First-principles data

DFT-r2SCAN predicts that the F_C–Ge_Si complex in 4H-silicon carbide (P63mc, no. 186) (4H structure, net charge +1, at the C position with 4 Si atoms 1.89 Å away and the Si position with 4 C atoms 1.89 to 1.90 Å away) (remark: such values missed their lab check) has a C 1s initial-state CLS (binding-energy scale, perfect-crystal reference) of one atom at a distance of 2.4 Å from the defect centre of 0.73 eV, a Si 2p binding energy shift from the defect-free crystal in the initial-state approximation, for one atom 2.4 Å from the defect centre (lower value of 2 site types at this distance) of 0.57 eV, an average initial-state Si 2p core-level shift (CLS, binding-energy scale) from pristine bulk for 2 atoms in the shell 2.4 Å from the defect center, higher in value of the shell's 2 environments of 1.46 eV, a mean initial-state C 1s binding energy shift of 2 atoms at 2.8 Å from the defect centre, relative to the pristine crystal of 0.38 eV, a C 1s binding energy shift from the defect-free crystal in the initial-state approximation, for one atom 3.0 Å from the defect centre (lower value of 2 site types at this distance) of 0.43 eV and an initial-state C 1s core-level binding energy shift relative to the pristine crystal for an atom 3.0 Å from the defect center (higher value of 2 inequivalent site types at that distance) of 0.49 eV.